First-principles data

With HISS, we obtain for the F_C defect in cubic C [Fd-3m] (μ_tot(q = +2) = 1 μB, μ_tot(q = +1) = 0 μB) (remark: may be a broken-symmetry spin state) a generalised configuration coordinate offset ΔQ between the +2 and +1 charge states of 1.68 amu^½ Å and a largest shift in atomic position between the relaxed +2 and +1 charge states of 0.35 Å.
Calculations on gaseous SeCl3 (name: selenium trichloride) with ωB97X-D3(BJ) yield a mode 1 harmonic frequency (6 modes sorted low to high) of 107 cm-1, a mode 2 harmonic frequency (6 modes sorted low to high) of 140 cm-1, a mode 3 harmonic frequency (6 modes sorted low to high) of 182 cm-1, a mode 4 harmonic frequency (6 modes sorted low to high) of 282 cm-1, a mode 5 harmonic frequency (6 modes sorted low to high) of 330 cm-1 and a mode 6 harmonic frequency (6 modes sorted low to high) of 450 cm-1.
With harmonic transition-state theory on RPBE//rev-vdW-DF2, we obtain for SiHI3* → SiI3* + H* on Cu(111) (remark: it probably has a faster way to split; no saddle was found on the path; further bonds break past the saddle; the reactant is unbound in this method, so this means little) a log10(k1/s⁻¹), forward step, T = 200 °C of 13.0, a log10(k1/s⁻¹), forward step, T = 300 °C of 13.1 and a log10(k1/s⁻¹), forward step, T = 400 °C of 13.1.
With r2SCAN meta-GGA, we obtain for an H atom (of a hydroxyl; nearest O at 0.983 and 2.11 Å; its O has Ga at 2.00 Å (which has 4 O), Zn at 2.04 Å (4 O), Zn at 2.10 Å (4 O)) at interstitial H (charge +1; as a hydroxyl; nearest metals Ga at 2.4 Å, Zn at 2.4 Å, Zn at 2.6 Å, Zn at 2.9 Å and Zn at 3.2 Å) in a-InGaZnO4 cooled at a rate of 270 × 10¹² K/s (remark: such values missed their lab check, which had only other elements; a learned potential made the glass) a C_Q (e²qQ/h) of ²H of 0.245 MHz and a quadrupolar asymmetry parameter ηQ of 0.08.